First-principles data

r2SCAN gives Er4Ni3Ga [Pmm2] a density of 9.55 g/cm³, an energy above competing phases of 25 meV/atom and a states at Fermi level of 0.56 per eV per atom. r2SCAN gives GaAl4Sb5 [Imm2] a density of 4.45 g/cm³, an energy above competing phases of 2 meV/atom and a cohesive energy of 3.25 eV/atom. the RPA on formation and cohesion (on r2SCAN's orbitals) gives CsCl-type LiAg [Pm-3m] a formation energy by the RPA of -0.15 eV per atom and a cohesive energy by the RPA of 2.24 eV per atom. HSE06 gives Ba4Hf3TiO12 [Amm2] a volume of 14 Å³ per atom. r2SCAN gives Ba3Pt2Zn3 [Cmcm] a calculated band gap of 0.0 eV. PBEsol predicts that In [I4/mmm] has a calculated band gap of 0.0 eV. In experiments on In (I4/mmm), the band gap is 0 eV (a metal, no gap). Boltzmann equation in PET-OMat, on a structure that the potential relaxed and DFT didn't predicts that Mg4VO5 [C2/m] (temperature: 300) (remark: without scattering by spins) has a lattice thermal conductivity along b at 300 K by the Boltzmann equation in a learned potential of 25.17 W/(m K) and a lattice thermal conductivity along c at 300 K by the Boltzmann equation in a learned potential of 18.04 W/(m K). r2SCAN gives Tm4ZrN5 [I4/m] a bulk modulus of 205 GPa.